DFT results

Task: estimate the hybrid DFT (HSE06) result for the (C_Al–V_Al) defect complex in alpha-Al2O3 (R-3c) (charge +1, spin 3/2, about C1 symmetry, nucleus: C with 3 O at 1.28 to 1.29 Å, part of the defect, 6.51 Å from the atom with the most spin) (remark: a state with opposed spins is lower; the ground state is unsure).
Answer: isotropic HFCC for ¹³C 0.01 MHz, anisotropic ¹³C HFC A_aniso (A∥ = A_iso + 2A_aniso) 0.29 MHz and Voronoi spin population of the atom 0.000 electrons

Task: estimate the r2SCAN on HSE06 geometries result for Cl_C in C (Fd-3m) (charge -1, spin 1, about C2v symmetry, nucleus: C with 4 C at 1.53 to 1.54 Å, 3.72 Å from the atom with the most spin, mean of 4 alike) (remark: in a test radical the isotropic part was over 25% off the all-electron value).
Answer: isotropic HFCC for ¹³C 8.53 MHz and anisotropic ¹³C HFC A_aniso (A∥ = A_iso + 2A_aniso) 0.62 MHz

Q: What does PBEsol on HSE06 geometries give for P on Si's site next to interstitial C in 4H-SiC (P63mc) (4H polytype, charge 0, spin 1/2, on the hexagonal site of Si, about Cs symmetry, nucleus: C with 1 C at 1.40 Å and 3 Si at 1.83 to 1.88 Å, 1.4 Å from the atom with the most spin)?
A: The isotropic HFCC for ¹³C is -3.46 MHz, the anisotropic ¹³C HFC A_aniso (A∥ = A_iso + 2A_aniso) is 11.6 MHz and the Voronoi spin population of the atom is 0.122 electrons.

Q: What does r2SCAN on HSE06 geometries give for the (C_O–C_Si) defect complex in alpha-quartz SiO2 (charge -1, spin 1/2, about C1 symmetry, nucleus: C with 3 O at 1.39 to 1.42 Å and 1 C at 1.50 Å, part of the defect, 1.5 Å from the atom with the most spin) (remark: this charge is never the stable one; in a test radical the isotropic part was over 25% off the all-electron value)?
A: The isotropic HFCC for ¹³C is -28.9 MHz and the anisotropic ¹³C HFC A_aniso (A∥ = A_iso + 2A_aniso) is 1.63 MHz.

Q: What does hybrid DFT (HSE06) give for interstitial C in monoclinic ZrO2 (P21/c) (charge +3, spin 1/2, about C1 symmetry, nucleus: C with 3 O at 1.35 to 1.39 Å and 3 Zr at 2.65 to 2.76 Å, part of the defect and with the most spin) (remark: this charge is never the stable one)?
A: The isotropic HFCC for ¹³C is 439 MHz, the anisotropic ¹³C HFC A_aniso (A∥ = A_iso + 2A_aniso) is 61.8 MHz, the Voronoi spin population of the atom is 0.590 electrons, the integrated s spin density inside the atomic PAW sphere is 0.067 electrons and the p-orbital spin population in the atom's PAW sphere is 0.303 electrons.

Task: estimate the PBEsol on HSE06 geometries result for the (Ge_Si–C_i) defect complex in diamond cubic Si (charge +1, spin 1/2, about Cs symmetry, nucleus: C with 3 Si at 1.77 to 1.85 Å, part of the defect and with the most spin) (remark: sensitive to the k-mesh; rough, as it's sensitive to the k-mesh).
Answer: isotropic HFCC for ¹³C 15.2 MHz and anisotropic ¹³C HFC A_aniso (A∥ = A_iso + 2A_aniso) 16.6 MHz

Q: What does hybrid DFT (HSE06) give for C on O's site next to C on O's site in monoclinic HfO2 (P21/c) (charge +1, spin 1/2, on the O site with 3 Hf at a mean 2.08 Å and the O site with 3 Hf at a mean 2.08 Å, about C1 symmetry, nucleus: C with 1 C at 1.30 Å and 3 Hf at 2.29 to 2.62 Å, part of the defect and with the most spin)?
A: The isotropic HFCC for ¹³C is 1.08 MHz, the anisotropic ¹³C HFC A_aniso (A∥ = A_iso + 2A_aniso) is 22.4 MHz, the Voronoi spin population of the atom is 0.274 electrons, the integrated s spin density inside the atomic PAW sphere is 0.004 electrons and the p-orbital spin population in the atom's PAW sphere is 0.104 electrons.

Task: estimate the PBEsol on HSE06 geometries result for C_Si in β-Si3N4 (charge -3, spin 1/2, about C1 symmetry, nucleus: C with 2 N at 1.45 Å and 1 Si at 1.94 Å, part of the defect and with the most spin) (remark: this charge is never the stable one).
Answer: isotropic HFCC for ¹³C 159 MHz, anisotropic ¹³C HFC A_aniso (A∥ = A_iso + 2A_aniso) 66.6 MHz and Voronoi spin population of the atom 0.615 electrons

Task: estimate the hybrid DFT (HSE06) result for C_N in wurtzite AlN (P6_3mc) (charge 0, spin 1/2, about Cs symmetry, nucleus: C with 4 Al at 1.93 to 2.03 Å, part of the defect and with the most spin).
Answer: isotropic HFCC for ¹³C 19.1 MHz, anisotropic ¹³C HFC A_aniso (A∥ = A_iso + 2A_aniso) 55.2 MHz, Voronoi spin population of the atom 0.616 electrons, integrated s spin density inside the atomic PAW sphere 0.013 electrons and p-orbital spin population in the atom's PAW sphere 0.313 electrons

Q: What does PBEsol on HSE06 geometries give for C on La's site in hexagonal La2O3 (P-3m1) (charge +3, spin 1, about C1 symmetry, nucleus: C with 3 O at 1.28 to 1.31 Å and 2 La at 3.10 to 3.21 Å, part of the defect, 3.82 Å from the atom with the most spin) (remark: a lower, rearranged state exists; not fully relaxed)?
A: The isotropic HFCC for ¹³C is -2.36 MHz, the anisotropic ¹³C HFC A_aniso (A∥ = A_iso + 2A_aniso) is 0.41 MHz and the Voronoi spin population of the atom is -0.001 electrons.